Calculated properties

We ran PBE+D3(BJ) on CdZnSe2 in P3m1 and found that its formation energy is -0.6 eV per atom.